Relaxed structures from a DFT study of MoH2(EtCp)2 adsorbed on Mo(110) precovered with 9.1 NH per nm²

They can include metastable forms and reference structures, such as a clean host or a free molecule. Learned potentials proposed many of the starting structures, and made any amorphous part.

A slab (H16Mo100N16), relaxed in rev-vdW-DF2 with the first 50 atoms held:
132
Lattice="13.6343 0 0 -4.5448 12.8545 0 0 0 27.5" pbc="T T F"
Mo 0 0 6
Mo 2.727 0 6
Mo 5.454 0 6
Mo 8.181 0 6
Mo 10.907 0 6
Mo -0.909 2.571 6
Mo 1.818 2.571 6
Mo 4.545 2.571 6
Mo 7.272 2.571 6
Mo 9.998 2.571 6
Mo -1.818 5.142 6
Mo 0.909 5.142 6
Mo 3.636 5.142 6
Mo 6.363 5.142 6
Mo 9.089 5.142 6
Mo -2.727 7.713 6
Mo 0 7.713 6
Mo 2.727 7.713 6
Mo 5.454 7.713 6
Mo 8.181 7.713 6
Mo -3.636 10.284 6
Mo -0.909 10.284 6
Mo 1.818 10.284 6
Mo 4.545 10.284 6
Mo 7.272 10.284 6
Mo 0.909 1.286 8.226
Mo 3.636 1.286 8.226
Mo 6.363 1.286 8.226
Mo 9.089 1.286 8.226
Mo 11.816 1.286 8.226
Mo 0 3.856 8.226
Mo 2.727 3.856 8.226
Mo 5.454 3.856 8.226
Mo 8.181 3.856 8.226
Mo 10.907 3.856 8.226
Mo -0.909 6.427 8.226
Mo 1.818 6.427 8.226
Mo 4.545 6.427 8.226
Mo 7.272 6.427 8.226
Mo 9.999 6.427 8.226
Mo -1.818 8.998 8.226
Mo 0.909 8.998 8.226
Mo 3.636 8.998 8.226
Mo 6.363 8.998 8.226
Mo 9.089 8.998 8.226
Mo -2.727 11.569 8.226
Mo 0 11.569 8.226
Mo 2.727 11.569 8.226
Mo 5.454 11.569 8.226
Mo 8.181 11.569 8.226
Mo 4.552 2.574 10.446
Mo 1.8 2.658 10.433
Mo 3.635 5.144 10.428
Mo 0.901 5.225 10.445
Mo 2.726 7.717 10.431
Mo -0.009 7.792 10.448
Mo -0.917 10.345 10.429
Mo 1.806 10.29 10.441
Mo 6.392 12.764 10.45
Mo 5.447 0.003 10.452
Mo 2.731 0.078 10.46
Mo 7.275 2.53 10.466
Mo 10.026 2.483 10.451
Mo -0.868 2.566 10.463
Mo -1.776 5.133 10.468
Mo 6.36 5.097 10.476
Mo 9.119 5.052 10.457
Mo 8.211 7.622 10.45
Mo -2.687 7.697 10.467
Mo 5.45 7.669 10.476
Mo 4.543 10.24 10.476
Mo 7.301 10.193 10.45
Mo -3.589 10.272 10.469
Mo 3.633 12.818 10.47
Mo -4.503 12.851 10.462
Mo 3.562 1.47 12.595
Mo 2.724 3.993 12.556
Mo 1.825 6.547 12.554
Mo 0.915 9.131 12.564
Mo 11.968 0.825 12.692
Mo 0.875 1.593 12.698
Mo 11.062 3.396 12.699
Mo 5.451 3.983 12.711
Mo -0.034 4.16 12.698
Mo 10.157 5.966 12.701
Mo 4.542 6.548 12.715
Mo -0.935 6.729 12.694
Mo 9.257 8.537 12.694
Mo 3.642 9.11 12.714
Mo -1.82 9.317 12.7
Mo 8.35 11.105 12.699
Mo 0.055 11.694 12.654
Mo 2.777 11.661 12.7
Mo -2.767 11.876 12.681
Mo 9.191 1.135 12.764
Mo 6.361 1.389 12.754
Mo 8.267 3.696 12.766
Mo 7.379 6.285 12.757
Mo 6.476 8.853 12.759
Mo 5.571 11.422 12.762
N -2.64 7.654 13.736
N -3.553 10.213 13.745
N -4.481 12.787 13.742
N -0.845 2.502 13.752
N -1.742 5.074 13.752
N 4.78 0.467 13.907
N 10.521 0.182 14.014
N 7.652 0.396 13.982
N 9.6 2.754 14.01
N 6.703 3.006 13.997
N 8.693 5.325 14.005
N 5.812 5.573 13.972
N 7.797 7.899 14.008
N 4.912 8.134 13.974
N 6.893 10.468 14.01
N 4.018 10.696 13.979
H -0.871 2.518 14.782
H -1.76 5.089 14.783
H -2.66 7.674 14.767
H -3.573 10.227 14.776
H -4.499 12.803 14.772
H 4.848 0.457 14.93
H 10.537 0.141 15.04
H 7.725 0.321 15.003
H 9.61 2.719 15.036
H 6.762 3.011 15.022
H 8.702 5.293 15.032
H 5.888 5.54 14.995
H 7.808 7.864 15.035
H 4.989 8.109 14.997
H 6.906 10.435 15.037
H 4.08 10.675 15.003
